DFT results

α-cristobalite SiO2(101) with 4.9 single silanols per nm², band of the O-H stretch of weakly hydrogen-bonded OH bonded to Hf and Si (one mode per cell) at the reacting site after the step O-HfI3* + NH3 → O-HfI2(NH2)* + HI (earlier: HfI4 binds at O-H and loses I as HI), 1.6 nm² cell
functional: r2SCAN+rVV10
remark: not checked against measurements; the product may have lower forms
IR intensity per cell from the dynamic dipole normal to the surface: 19 km/mol